DFT results

Task: estimate the r²SCAN result for a free-standing [100] NW (diameter 2.11 nm) of cubic aluminium (Al) [Fm-3m, #225] (88 atoms per repeat) (remark: this method missed its lab check on elements' work functions).
Answer: work function Φ 4.29 eV

Task: estimate the r²SCAN result for H segregated at the Σ9 (221)[1-10] symmetric tilt grain boundary in fcc Rh (one solute atom per 0.87 nm²) (remark: this method missed its lab check).
Answer: lowest segregation energy, referenced to an interstitial site in bulk Rh (negative values favour segregation) -0.34 eV

Task: estimate the HSE06+rVV10 on r2SCAN+rVV10 geometries result for single iridium adatom on suspended monolayer HfSe2 (1T polytype) without defects (where it lands, in a periodic sheet of 48 atoms).
Answer: E_HOMO − E_vac (atom side) -5.81 eV and LUMO level, with the atom-side vacuum level as zero -5.01 eV

Task: estimate the scalar-relativistic LDA result for an isolated pair of neutral V and Zr atoms (lowest electronic state found, classical scattering by the repulsive part of the potential, by centre-of-mass energy) (remark: not checked against measurements).
Answer: elastic momentum-transfer cross section Qm at 100 eV 3.65 Å², elastic momentum-transfer cross section Qm at 300 eV 2.37 Å², elastic momentum-transfer cross section Qm at 1000 eV 1.31 Å² and elastic momentum-transfer cross section Qm at 3000 eV 0.657 Å²